Simulation summary

| formula | space group | system | functional | remark | result |
|---|---|---|---|---|---|
| NbSi2 | P3212 | neutral Si vacancy, 27-atom cell, Si-rich | GGA-PBEsol | doubtful: it includes the strain energy of another functional's geometry | formation energy 3.04 eV |
| GeNiSi | - | thin (110)-oriented layer, ≈8 Å thick, Si → Fe substitution at the outermost Si sites | GGA-PBEsol | - | net magnetization 0.51 μB/atom |
| WMoSe3Te | P3m1 | neutral Se-on-Te antisite (next to 3 W), 36-atom cell, from the pure elements | MACE-MPA-0 (machine-learned potential) | doubtful: it includes the strain energy of another functional's geometry | formation energy -0.92 eV |
| TiNbSi4 | F222 | neutral Ti vacancy, 36-atom cell, from the pure elements | PW91 | doubtful: it includes the strain energy of another functional's geometry | formation energy 3.77 eV |
| CdP4Zn | F222, #22 | - | PBE+D3 | - | volume 20.5 Å3/atom |
| HfNi2Si2 | I4/mmm, #139 | (100)-oriented surface, slab thickness = 5.6 Å | GGA-PBE | - | vacuum work function 4.59 eV |
| GeMnSn | P4/nmm, #129 | (100)-oriented surface, slab thickness = 6.5 Å | SevenNet-0 (machine-learned potential) | not the ground state | specific surface energy 0.54 J m⁻² |
| HfN2Ti | P4/mmm, #123 | (110)-oriented surface, slab thickness = 8.8 Å | r²SCAN+rVV10 | - | DOS near EF (about ±0.2 eV) 0.457 states/eV per atom |